Calculated properties

formula, symmetry, case, functional, remark, result
CdNbF6, "Fm-3m, No. 225", -, DFT (LDA), "doubtful: the average over energy may be far from the value at the Fermi level itself, and can even change the other way", electronic DOS in a window of about ±0.2 eV centered on the Fermi energy 1.907 states/eV per atom
Ba2AsVN4, "P4mm, No. 99", constrained to the Ba2SbVN4 lattice, DFT-r2SCAN, -, electronic DOS in a window of about ±0.2 eV centered on the Fermi energy 0.170 states/eV per atom
Fe3CoMnNi, P4mm, +1.6% biaxial strain in the (001) plane, DFT-PBEsol, -, "electronic DOS in a window of about ±0.2 eV centered on the Fermi energy 1.325 states/eV per atom; spin polarization near E_F -22.43 %; maximum atom-resolved spin moment 2.720 Bohr magnetons; ΔE vs. the undeformed cell 2.005 meV atom⁻¹; average in-plane normal stress (+ tensile, − compressive) 2.099 GPa"
Sc2ZrPd, P4/mmm, +0.5% biaxial strain in the (001) plane, LAK, "doubtful: the average over energy may be far from the value at the Fermi level itself, and can even change the other way", electronic DOS in a window of about ±0.2 eV centered on the Fermi energy 1.042 states/eV per atom
3R-niobium(IV) sulfide, -, 4 GPa, DFT (LDA), -, electronic DOS in a window of about ±0.2 eV centered on the Fermi energy 0.837 states/eV per atom; mean Fermi velocity ⟨v_F⟩ 2.735 10⁵ m/s
barium bismuth oxide, "Pm-3m, No. 221", 2 GPa, WC, -, electronic DOS in a window of about ±0.2 eV centered on the Fermi energy 0.161 states/eV per atom
NbSiSe, "P4/nmm, No. 129", -, DFT-HSE06, -, electronic DOS in a window of about ±0.2 eV centered on the Fermi energy 0.287 states/eV per atom
Fe2Pd6CuAg, Cm, -, rSCAN, -, electronic DOS in a window of about ±0.2 eV centered on the Fermi energy 0.563 states/eV per atom; spin polarization near E_F -47.03 %; maximum atom-resolved spin moment 3.278 Bohr magnetons
Ni3CuIn2, "P3m1, No. 156", -, BEEF-vdW, -, electronic DOS in a window of about ±0.2 eV centered on the Fermi energy 0.887 states/eV per atom
SrLi2Au2Al2, "R-3m, No. 166", constrained to the SrMg2Au2Al2 lattice, rev-vdW-DF2, -, electronic DOS in a window of about ±0.2 eV centered on the Fermi energy 0.524 states/eV per atom
Nb3WFe2, "P4/mmm, No. 123", -, DFT-PBEsol, -, electronic DOS in a window of about ±0.2 eV centered on the Fermi energy 0.915 states/eV per atom; spin polarization near E_F 27.14 %; maximum atom-resolved spin moment 1.115 Bohr magnetons
Ge3Si3C4, "Imm2, No. 44", -, GFN1-xTB (tight binding), -, electronic DOS in a window of about ±0.2 eV centered on the Fermi energy 0.130 states/eV per atom
Fe5Ge, "P-3m1, No. 164", in the ferromagnetic phase, DFT-PBEsol, -, electronic DOS in a window of about ±0.2 eV centered on the Fermi energy 0.823 states/eV per atom; spin polarization near E_F -21.64 %; maximum atom-resolved spin moment 2.367 Bohr magnetons
beta-hafnium metal, -, -, r2SCAN+SOC, -, electronic DOS in a window of about ±0.2 eV centered on the Fermi energy 1.878 states/eV per atom; mean Fermi velocity ⟨v_F⟩ 3.771 10⁵ m/s
TiMnIrRu, "P42/mmc, No. 131", -, PBEsol+SOC, -, electronic DOS in a window of about ±0.2 eV centered on the Fermi energy 0.550 states/eV per atom; maximum atom-resolved spin moment 3.288 Bohr magnetons; largest single-atom μ_orb (magnitude) 0.058 Bohr magnetons
Sn4SiGe3, R3m, +1.5% uniaxial strain along [0001], HLE17, -, electronic DOS in a window of about ±0.2 eV centered on the Fermi energy 0.110 states/eV per atom
CuAgSn6, R-3, -, optB88-vdW, -, electronic DOS in a window of about ±0.2 eV centered on the Fermi energy 0.452 states/eV per atom
Sr2Ag2CuO2Se2, "I4/mmm, No. 139", -, DFT-r2SCAN, -, electronic DOS in a window of about ±0.2 eV centered on the Fermi energy 0.205 states/eV per atom
FeRh4AuGa2, "P4/mmm, No. 123", "(001) biaxial strain, ε_∥ = +3%, ε_⊥ = 0", DFT-PBEsol, -, "electronic DOS in a window of about ±0.2 eV centered on the Fermi energy 0.702 states/eV per atom; spin polarization near E_F -13.76 %; maximum atom-resolved spin moment 3.153 Bohr magnetons; magnetocrystalline anisotropy energy (MAE, easy axis positive) 0.074 meV atom⁻¹; MCA energy density (+ easy axis, − easy plane) 0.803 MJ/m³; orbital magnetic moment of the most magnetic element 0.067 Bohr magnetons"
CoRuP2, "P21/m, No. 11", "uniaxial strain ∥ [010]: +1%, transverse dimensions constant", vdW-DF2, -, electronic DOS in a window of about ±0.2 eV centered on the Fermi energy 0.332 states/eV per atom
LaRhSi2, "Cmcm, No. 63", -, r2SCAN-L, -, electronic DOS in a window of about ±0.2 eV centered on the Fermi energy 0.540 states/eV per atom
V2Cu, "Fmmm, No. 69", "(001) biaxial strain, ε_∥ = +2.4%, ε_⊥ = 0", WC, "doubtful: the k-mesh, or the interpolation on it, may be too coarse", electronic DOS in a window of about ±0.2 eV centered on the Fermi energy 0.872 states/eV per atom
MgZrPdAg, "F-43m, No. 216", constrained to the MgZrPdZn lattice, DFT-PBEsol, -, electronic DOS in a window of about ±0.2 eV centered on the Fermi energy 0.743 states/eV per atom; mean Fermi velocity ⟨v_F⟩ 4.081 10⁵ m/s; Voigt–Reuss–Hill shear modulus 38.70 GPa; VRH Young's modulus 106.6 GPa; elastic stiffness c11 176.6 GPa; elastic stiffness c12 129.4 GPa
BaCaRu2O6, "P3m1, No. 156", -, DFT-PBEsol, -, electronic DOS in a window of about ±0.2 eV centered on the Fermi energy 0.669 states/eV per atom
HfMoS2Te2, "P3m1, No. 156", -, DFT (LDA), -, electronic DOS in a window of about ±0.2 eV centered on the Fermi energy 0.372 states/eV per atom
WCo4Pt, "F-43m, No. 216", -, DFT-r2SCAN, -, electronic DOS in a window of about ±0.2 eV centered on the Fermi energy 1.176 states/eV per atom; spin polarization near E_F -58.23 %; maximum atom-resolved spin moment 1.825 Bohr magnetons
yttrium monoselenide, "Fm-3m, No. 225", constrained to the YPo lattice, DFT-HSE06, -, electronic DOS in a window of about ±0.2 eV centered on the Fermi energy 0.670 states/eV per atom; mean Fermi velocity ⟨v_F⟩ 7.040 10⁵ m/s
W2NiAl3, "R-3m, No. 166", -, rSCAN, -, electronic DOS in a window of about ±0.2 eV centered on the Fermi energy 0.407 states/eV per atom
Ni2GeSi, P4/nmm, -, DFT-HSE06, -, electronic DOS in a window of about ±0.2 eV centered on the Fermi energy 0.223 states/eV per atom
Cd4SnSe5, R-3m, -, DFT-PBEsol, doubtful, electronic DOS in a window of about ±0.2 eV centered on the Fermi energy 0.127 states/eV per atom
Zr6CBi, "R-3, No. 148", -, AM05, -, electronic DOS in a window of about ±0.2 eV centered on the Fermi energy 0.739 states/eV per atom
Pd8Ag, I4/mmm, +1.2% biaxial strain in the (001) plane, DFT-r2SCAN, -, "electronic DOS in a window of about ±0.2 eV centered on the Fermi energy 1.685 states/eV per atom; ΔE vs. the undeformed cell 1.794 meV atom⁻¹; average in-plane normal stress (+ tensile, − compressive) 1.310 GPa"